DFT results

Within r2SCAN+D3(BJ), the Br_S defect (site 4 of 7) in TaW₃S₇Te (P3m1) (1 out of 28) is found to have a DOS near EF (about ±0.4 eV) of 0.274 states/eV per atom.